DFT results

- oxygen adsorbed on a single atomic layer of molybdenum on rhenium (0001) subjected to -1.7% strain: PET-MAD (a learned potential) O adsorption energy at 1/4 ML -5.62 eV, O adsorption energy from 1/4 to 1/2 ML -4.92 eV, O adsorption energy from 1/2 to 1 ML -4.45 eV, upright O vibration at 1/4 ML 552 cm⁻¹
- oxygen on a monolayer of Li on Au(111) at +2.5% strain: PET-MAD (a learned potential) O adsorption energy at 1/4 ML -4.52 eV, O adsorption energy from 1/4 to 1/2 ML -3.24 eV, O adsorption energy from 1/2 to 1 ML -2.01 eV, upright O vibration at 1/4 ML 292 cm⁻¹
- O_ads on Pt/Ti(0001) capped with one monolayer of Al (strain = +5%): HSE06 (our DFT code, free layers: 2, k points: 12, layers: 4) O adsorption energy at 1/4 ML -4.63 eV, O adsorption energy from 1/4 to 1/2 ML -4.41 eV, O adsorption energy from 1/2 to 1 ML -5.16 eV, change in work function at 1/4 ML -0.24 eV
- -3%-strained iridium (111) surface with adsorbed O atoms: r2SCAN (VASP, free layers: 2, layers: 4) O adsorption energy at 1/4 ML -1.56 eV, O adsorption energy from 1/4 to 1/2 ML -1.17 eV, O adsorption energy from 1/2 to 1 ML 0.125 eV, change in work function at 1/4 ML 0.24 eV
- O/Al/Li/Al(111) at +7% strain: PET-MAD (a learned potential) O adsorption energy at 1/4 ML -5.37 eV, O adsorption energy from 1/4 to 1/2 ML -5.68 eV, O adsorption energy from 1/2 to 1 ML -6.47 eV, upright O vibration at 1/4 ML 271 cm⁻¹
- -2%-strained vanadium (110) surface with adsorbed O atoms: PET-MAD (a learned potential) O adsorption energy at 1/4 ML -6.42 eV, O adsorption energy from 1/4 to 1/2 ML -5.56 eV, O adsorption energy from 1/2 to 1 ML -4.50 eV, upright O vibration at 1/4 ML 543 cm⁻¹
- O on Os(0001): BEEF-vdW (VASP, free layers: 2, layers: 4, spin orbit: False) O adsorption energy at 1/4 ML -2.66 eV, O adsorption energy from 1/4 to 1/2 ML -2.09 eV, change in work function at 1/4 ML 0.02 eV, upright O vibration at 1/4 ML 498 cm⁻¹
- oxygen on a monolayer of Zn on Zn on Ru(0001) at -4.5% strain: PET-MAD (a learned potential) O adsorption energy at 1/4 ML -2.61 eV, O adsorption energy from 1/4 to 1/2 ML -2.31 eV, O adsorption energy from 1/2 to 1 ML 0.533 eV, upright O vibration at 1/4 ML 448 cm⁻¹
- O on Ru(0001): r2SCAN (VASP, four layers) O adsorption energy at 1/4 ML -3.03 eV, O adsorption energy from 1/4 to 1/2 ML -2.40 eV, O adsorption energy from 1/2 to 1 ML -1.81 eV, change in work function at 1/4 ML 0.20 eV
- oxygen on a monolayer of Re on W(110): HSE06 (VASP) O adsorption energy at 1/4 ML -3.39 eV, change in work function at 1/4 ML 0.33 eV
- O/Os/Ru/Os(0001) at +1% strain: r2SCAN (our DFT code, four layers) O adsorption energy at 1/4 ML -2.95 eV, O adsorption energy from 1/4 to 1/2 ML -2.43 eV, change in work function at 1/4 ML -0.06 eV, upright O vibration at 1/4 ML 496 cm⁻¹
- +2.7%-strained copper (111) surface with adsorbed O atoms: PET-MAD (a learned potential) O adsorption energy at 1/4 ML -2.84 eV, O adsorption energy from 1/4 to 1/2 ML -1.59 eV, O adsorption energy from 1/2 to 1 ML 0.137 eV, upright O vibration at 1/4 ML 443 cm⁻¹
- O/Cr/V/Cr(110) at +1% strain: PET-MAD (a learned potential) O adsorption energy at 1/4 ML -5.88 eV, O adsorption energy from 1/4 to 1/2 ML -4.82 eV, O adsorption energy from 1/2 to 1 ML -3.99 eV, upright O vibration at 1/4 ML 503 cm⁻¹
- O adsorbed on monolayer Re on W/V(110): PET-MAD (a learned potential) O adsorption energy at 1/4 ML -3.86 eV, O adsorption energy from 1/4 to 1/2 ML -3.92 eV, O adsorption energy from 1/2 to 1 ML -3.24 eV, upright O vibration at 1/4 ML 537 cm⁻¹
- O_ads on Cu/Pt(111) capped with one monolayer of Al (strain = -0.5%): PET-MAD (a learned potential) O adsorption energy at 1/4 ML -5.23 eV, O adsorption energy from 1/4 to 1/2 ML -5.60 eV, O adsorption energy from 1/2 to 1 ML -6.32 eV, upright O vibration at 1/4 ML 447 cm⁻¹
- oxygen on a monolayer of Al on Ru(0001): the mean of r2SCAN and BEEF-vdW O adsorption energy at 1/4 ML -4.56 eV, O adsorption energy from 1/4 to 1/2 ML -4.49 eV, O adsorption energy from 1/2 to 1 ML -4.60 eV, change in work function at 1/4 ML 0.38 eV, upright O vibration at 1/4 ML 477 cm⁻¹, energy of swapping the top two layers under oxygen 1.2 eV/atom
- O on 2 ML Pt/Ag(111) under -3.7% strain: the mean of r2SCAN and BEEF-vdW (remark: the structure didn't stay intact) O adsorption energy at 1/4 ML -1.21 eV, O adsorption energy from 1/4 to 1/2 ML -0.71 eV, change in work function at 1/4 ML 0.18 eV, upright O vibration at 1/4 ML 447 cm⁻¹, energy of swapping the top two layers under oxygen 0.00 eV/atom
- +1.4%-strained scandium (0001) surface with adsorbed O atoms: the mean of r2SCAN and BEEF-vdW O adsorption energy at 1/4 ML -6.56 eV, O adsorption energy from 1/4 to 1/2 ML -6.49 eV, O adsorption energy from 1/2 to 1 ML -6.42 eV, change in work function at 1/4 ML 0.05 eV, energy of swapping the top two layers under oxygen 0.00 eV/atom
- oxygen on a monolayer of Al on Pt on Al(111) at +8% strain: PET-MAD (a learned potential) O adsorption energy at 1/4 ML -5.53 eV, O adsorption energy from 1/4 to 1/2 ML -5.88 eV, O adsorption energy from 1/2 to 1 ML -6.85 eV, upright O vibration at 1/4 ML 339 cm⁻¹
- oxygen on a monolayer of Pb on Pb on Y(0001) at -4.5% strain: PET-MAD (a learned potential) O adsorption energy at 1/4 ML -2.71 eV, O adsorption energy from 1/4 to 1/2 ML -2.55 eV, O adsorption energy from 1/2 to 1 ML -2.56 eV, upright O vibration at 1/4 ML 185 cm⁻¹
- oxygen on a monolayer of Al on Ti(0001) at -4.5% strain: HSE06 (our DFT code) O adsorption energy at 1/4 ML -4.45 eV, O adsorption energy from 1/4 to 1/2 ML -4.68 eV, O adsorption energy from 1/2 to 1 ML -5.26 eV, change in work function at 1/4 ML -0.07 eV
- -4%-strained palladium (111) surface with adsorbed O atoms: HSE06 (VASP) O adsorption energy at 1/4 ML -0.636 eV, O adsorption energy from 1/4 to 1/2 ML -0.254 eV, O adsorption energy from 1/2 to 1 ML 1.92 eV, change in work function at 1/4 ML 0.56 eV
- oxygen adsorbed on a Co bilayer on Ni(111): BEEF-vdW (VASP) O adsorption energy at 1/4 ML -2.50 eV, change in work function at 1/4 ML 0.62 eV
- O/Re/Ir/Re(0001) at -2% strain: PET-MAD (a learned potential) O adsorption energy at 1/4 ML -4.22 eV, O adsorption energy from 1/4 to 1/2 ML -4.22 eV, O adsorption energy from 1/2 to 1 ML -3.81 eV, upright O vibration at 1/4 ML 527 cm⁻¹
- oxygen adsorbed on a single atomic layer of technetium on tungsten (110) subjected to +3% strain: PET-MAD (a learned potential) O adsorption energy at 1/4 ML -4.35 eV, O adsorption energy from 1/4 to 1/2 ML -4.18 eV, O adsorption energy from 1/2 to 1 ML -3.67 eV, upright O vibration at 1/4 ML 407 cm⁻¹
- chemisorbed O on 1 ML Nb/Mo(110): the mean of r2SCAN and BEEF-vdW O adsorption energy at 1/4 ML -4.79 eV, O adsorption energy from 1/4 to 1/2 ML -4.30 eV, O adsorption energy from 1/2 to 1 ML -3.48 eV, change in work function at 1/4 ML -0.047 eV, upright O vibration at 1/4 ML 497 cm⁻¹, energy of swapping the top two layers under oxygen 0.35 eV/atom
- oxygen on a monolayer of Pt on Rh(111) at -0.5% strain: PET-MAD (a learned potential) O adsorption energy at 1/4 ML -1.46 eV, O adsorption energy from 1/4 to 1/2 ML -0.742 eV, O adsorption energy from 1/2 to 1 ML 0.58 eV, upright O vibration at 1/4 ML 468 cm⁻¹
- oxygen on Ti(0001) at +8% strain: PET-MAD (a learned potential) O adsorption energy at 1/4 ML -7.43 eV, O adsorption energy from 1/4 to 1/2 ML -7.16 eV, O adsorption energy from 1/2 to 1 ML -6.18 eV, upright O vibration at 1/4 ML 491 cm⁻¹
- oxygen on a monolayer of Al on Re(0001) at +1.5% strain: PET-MAD (a learned potential) O adsorption energy at 1/4 ML -5.53 eV, O adsorption energy from 1/4 to 1/2 ML -5.25 eV, O adsorption energy from 1/2 to 1 ML -6.20 eV, upright O vibration at 1/4 ML 359 cm⁻¹
- oxygen adsorbed on a single atomic layer of rhodium on osmium (0001) subjected to +1.6% strain: the mean of r2SCAN and BEEF-vdW O adsorption energy at 1/4 ML -1.86 eV, O adsorption energy from 1/2 to 1 ML -1.02 eV, change in work function at 1/4 ML 0.92 eV, upright O vibration at 1/4 ML 498 cm⁻¹, energy of swapping the top two layers under oxygen 0.13 eV/atom
- +3%-strained rhodium (111) surface with adsorbed O atoms: the mean of r2SCAN and BEEF-vdW O adsorption energy at 1/4 ML -2.06 eV, O adsorption energy from 1/4 to 1/2 ML -1.66 eV, O adsorption energy from 1/2 to 1 ML -1.13 eV, change in work function at 1/4 ML 0.41 eV, upright O vibration at 1/4 ML 409 cm⁻¹, energy of swapping the top two layers under oxygen 0.00 eV/atom
- O_ads on Ir/Pd(111) capped with one monolayer of Re (strain = -4.9%): RPA (VASP) O adsorption energy at 1/4 ML -3.12 eV